Simulation summary

1. BaMgAsH (P4/nmm), (101) surface, 11.9 Å film: r2SCAN meta-GGA surface energy 0.7 J/m²
2. Cu4MnTe4 (I-42m), (001) surface, 17.7 Å film: r2SCAN meta-GGA (remark: doubtful: it includes the strain energy of another functional's geometry) surface energy 0.5 J/m²
3. cubic InP (110) (F-43m, no. 216), d_slab = 6.2 Å: WC (remark: doubtful: it includes the strain energy of another functional's geometry) surface energy 0.8 J/m² [experiment: surface energy 0.86 J/m² ((110) face, fracture surface energy)]
4. Co2Ge (P4/nmm), (001) surface, 5.8 Å film: SevenNet-l3i5 (machine-learned potential) surface energy 1.2 J/m²
5. Mo6Ag intermetallic (Fmmm, no. 69), (010) facet, d_slab = 4.4 Å: r2SCAN+D3(BJ)-ATM surface energy 2.7 J/m²
6. Pd3Se4 (palladium selenide) (C2/m, no. 12), (110) facet, d_slab = 10.9 Å: PET-OMAD-S (machine-learned potential) surface energy 0.6 J/m²
7. BiVO4 (Pbcn), (010) surface, 5.9 Å film: DFT-LDA (remark: doubtful: it includes the strain energy of another functional's geometry) surface energy 0.4 J/m²
8. Mg4SnSb (P4/mmm), (101) surface, 3.9 Å film: DFT (PBEsol) surface energy 0.5 J/m²
9. IrPt intermetallic (I4_1/amd, no. 141), (001) facet, d_slab = 11.6 Å: DFT (PBEsol) surface energy 2.8 J/m²
10. AmOCl (101) (P4/nmm, no. 129), d_slab = 10.2 Å: r2SCAN meta-GGA surface energy 0.9 J/m²
11. AuAsTe (C2/m), (100) surface, 11.8 Å film: HSE06 hybrid DFT (remark: doubtful: it includes the strain energy of another functional's geometry) surface energy 0.3 J/m²
12. Ti2Rh intermetallic (I4/mmm, no. 139), (110) facet, d_slab = 8.6 Å: HISS (remark: doubtful: it includes the strain energy of another functional's geometry) surface energy 2.5 J/m²
13. Rb3TaSe2Po2 (Fmm2), (110) surface, 12.7 Å film: DFT-LDA surface energy 0.3 J/m²
14. ZnGePAs (Cc), (010) surface, 7.8 Å film: HSE06 hybrid DFT surface energy 0.7 J/m²
15. MoPt8 intermetallic (I4/mmm, no. 139), (100) facet, d_slab = 8.3 Å: DFT (PBEsol) surface energy 2.3 J/m²
16. Ca4Mg (I4/m), (110) surface, 13.6 Å film: r2SCAN meta-GGA surface energy 0.5 J/m²
17. Mg3Y3PtPd2 intermetallic (P-62m, no. 189), (10-10) facet, d_slab = 19.0 Å: HSE06 hybrid DFT (remark: doubtful: it includes the strain energy of another functional's geometry) surface energy 1.2 J/m²
18. Cs2PdAuO4 (cesium palladium gold oxide) (Amm2, no. 38), (010) facet, d_slab = 5.2 Å: BLYP (remark: doubtful: it includes the strain energy of another functional's geometry) surface energy 0.1 J/m²
19. KNaC2 (potassium sodium carbide) (Pnma, no. 62), (010) facet, d_slab = 8.2 Å: HSE06 hybrid DFT surface energy 0.4 J/m²
20. hexagonal CdTe (10-10), d_slab = 11.9 Å: r2SCAN+rVV10 (remark: doubtful: it includes the strain energy of another functional's geometry) surface energy 0.3 J/m²
21. AgH3NBr (010) (P2_1/m, no. 11), d_slab = 5.9 Å: r2SCAN+D3(BJ)-ATM surface energy 0.2 J/m²
22. KHBr2 (100) (I4/mcm, no. 140), d_slab = 7.3 Å: SCAN (remark: doubtful: it includes the strain energy of another functional's geometry) surface energy 0.1 J/m²
23. Rb2PdP2 (rubidium palladium phosphide) (Cmcm, no. 63), (100) facet, d_slab = 9.7 Å: r2SCAN meta-GGA surface energy 0.4 J/m²
24. Pt2CuIn4 (R-3m), (10-11) surface, 3.7 Å film: BEEF-vdW (remark: doubtful: it includes the strain energy of another functional's geometry) surface energy 0.7 J/m²
25. BaSr4O5 (C2/m), (010) surface, 7.3 Å film: r2SCAN meta-GGA surface energy 1.1 J/m²
26. ScVO3 (scandium vanadium oxide) (R-3, no. 148), (0001) facet, d_slab = 9.3 Å: DFT (PBEsol) surface energy 1.2 J/m²
27. Ba4SbI5 (C2/m), (100) surface, 10.1 Å film: HSE06 hybrid DFT surface energy 0.1 J/m²
28. CaV2O6 (calcium vanadium oxide) (C2/c, no. 15), (001) facet, d_slab = 5.6 Å: r2SCAN+D3(BJ) surface energy 0.6 J/m²
29. CdSn3Se4 (cadmium tin selenide) (P4/mmm, no. 123), (110) facet, d_slab = 14.7 Å: HSE06 hybrid DFT (remark: doubtful: it includes the strain energy of another functional's geometry) surface energy 0.2 J/m²
30. AgCu3Au4Sn4 (C2/m), (010) surface, 6.5 Å film: r2SCAN+D3(BJ)-ATM surface energy 0.8 J/m²
31. ScZr4N4 (scandium zirconium nitride) (I4/m, no. 87), (001) facet, d_slab = 6.8 Å: DFT (PBEsol) surface energy 1.6 J/m²
32. Ga2BP3 (Cm), (010) surface, 10.9 Å film: DFT (PBEsol) surface energy 0.9 J/m²